Calculated properties

| crystal | space group | system | functional | result |
|---|---|---|---|---|
| SnW2MoS8 | No. 25 | I substitutional on S (next to 1 Mo and 2 W), 1 out of 16 | r²SCAN+D3(BJ) | cell parameter a 3.271 Å; b-axis lattice constant 12.28 Å; unit-cell parameter c 5.902 Å; average distance from the dopant site to its 3 nearest neighbors 2.773 Å; volumetric strain based on volume per atom 2.631 % |
| KLiPdCl6 | No. 149 | - | DFT-r2SCAN | cell parameter a 6.326 Å; unit-cell parameter c 6.947 Å; D_calc 2.519 g/cc; average nearest-neighbour interatomic distance 2.443 Å; shortest interatomic distance 2.333 Å |
| ZrWMo2S8 | No. 187 | N substitutional on S (site 1 of 4), 1 out of 24 | r²SCAN+D3(BJ) | cell parameter a 3.249 Å; unit-cell parameter c 24.62 Å; average distance from the dopant site to its 3 nearest neighbors 2.013 Å; volumetric strain based on volume per atom -0.817 % |
| Sc2AsSe | No. 194 | - | DFT-r2SCAN | cell parameter a 3.839 Å; unit-cell parameter c 12.92 Å |
| Ba2Pt3AgSn4 | No. 115 | - | DFT-r2SCAN | cell parameter a 4.782 Å; unit-cell parameter c 10.79 Å |
| Pt4Ag | No. 87 | - | DFT-r2SCAN | cell parameter a 6.368 Å; unit-cell parameter c 3.847 Å; D_calc 18.91 g/cc; average nearest-neighbour interatomic distance 2.757 Å; mean nearest-neighbour (NN) distance of silver for a coordination number of 12 2.811 Å |
| Ga2SSe2 | No. 109 | - | DFT-r2SCAN | cell parameter a 7.006 Å; unit-cell parameter c 11.27 Å |
| Ni6GaAl5 | No. 65 | - | DFT-r2SCAN | cell parameter a 4.059 Å; b-axis lattice constant 12.19 Å; unit-cell parameter c 5.704 Å |
| Sn2Ge3S2Se3 | No. 8 | - | DFT-PBEsol | cell parameter a 6.973 Å; b-axis lattice constant 3.962 Å; unit-cell parameter c 16.43 Å |
| Ba2HfS4 | No. 11 | - | DFT-r2SCAN | cell parameter a 7.234 Å; b-axis lattice constant 7.035 Å; unit-cell parameter c 8.883 Å |
| In8Te3Se3S2 | No. 6 | Ga substitutional on In (site 7 of 8), 1 out of 16 | r²SCAN+D3(BJ) | cell parameter a 7.051 Å; b-axis lattice constant 4.088 Å; unit-cell parameter c 17.27 Å; average distance from the dopant site to its 4 nearest neighbors 2.515 Å; volumetric strain based on volume per atom -1.050 % |
| MgNi2P2 | No. 139 | Mn substitutional on Ni, 1 out of 10 | DFT-r2SCAN | cell parameter a 3.821 Å; unit-cell parameter c 8.983 Å; average distance from the dopant site to its 4 nearest neighbors 2.190 Å; volumetric strain based on volume per atom 0.061 % |
| Ti2TaNbAl12 | No. 123 | Hg substitutional on Al (next to 8 Al and 4 Nb), x_Hg = 8.33% | DFT-r2SCAN | cell parameter a 3.881 Å; unit-cell parameter c 17.24 Å; average distance from the dopant site to its 12 nearest neighbors 2.879 Å; volumetric strain based on volume per atom 3.480 % |
| TiWAlC | P-6m2 | - | DFT-r2SCAN | cell parameter a 3.009 Å; unit-cell parameter c 13.64 Å |
| WOs2Ga | No. 123 | - | DFT-PBEsol | cell parameter a 2.968 Å; unit-cell parameter c 6.452 Å; D_calc 18.53 g/cc; average nearest-neighbour interatomic distance 2.624 Å; mean nearest-neighbour (NN) distance of gallium for a coordination number of 8 2.602 Å |
| Mg2SiO4 | Cmc21 | Se substituting for Mg (6-fold site), 1 in 20 | DFT-HSE06 | cell parameter a 2.762 Å; b-axis lattice constant 9.419 Å; unit-cell parameter c 9.534 Å; average distance from the dopant site to its 6 nearest neighbors 2.289 Å; volumetric strain based on volume per atom 2.507 % |
| Ta2V3W | No. 166 | - | DFT-r2SCAN | cell parameter a 5.073 Å; unit-cell parameter c 12.51 Å; D_calc 12.48 g/cc; average nearest-neighbour interatomic distance 2.685 Å; mean nearest-neighbour (NN) distance of tantalum for a coordination number of 16 3.014 Å |
| HfPd2P2 | P-3m1 | - | DFT-r2SCAN | cell parameter a 3.898 Å; unit-cell parameter c 6.203 Å |
| GaAlSe3 | - | two-dimensional crystal | DFT-r2SCAN | cell parameter a 3.683 Å; b-axis lattice constant 12.94 Å; vertical distance between the top and bottom atoms 8.683 Å |
| Sn5Te6 | No. 12 | Se substitutional on Te (site 1 of 2), 1 out of 18 | DFT-r2SCAN | cell parameter a 7.605 Å; b-axis lattice constant 13.22 Å; unit-cell parameter c 7.658 Å; average distance from the dopant site to its 5 nearest neighbors 3.006 Å; volumetric strain based on volume per atom -0.676 % |
| Hf6PdIn2 | P-62m | - | DFT-r2SCAN | cell parameter a 8.096 Å; unit-cell parameter c 3.382 Å |
| In2Al3As5 | No. 8 | - | DFT-HSE06 | cell parameter a 13.70 Å; b-axis lattice constant 4.134 Å; unit-cell parameter c 10.13 Å; D_calc 4.556 g/cc; average nearest-neighbour interatomic distance 2.494 Å; angle between the a and c axes of the conventional cell 119.4 degrees |
| chalcopyrite MgSiP2 | I-42d | Cd substituting for Mg, 1 in 16 | DFT-HSE06 | cell parameter a 5.716 Å; unit-cell parameter c 10.20 Å; average distance from the dopant site to its 4 nearest neighbors 2.576 Å; volumetric strain based on volume per atom 0.130 % |
| Rh2ZnSn4 | No. 166 | - | DFT-r2SCAN | cell parameter a 4.334 Å; unit-cell parameter c 26.85 Å |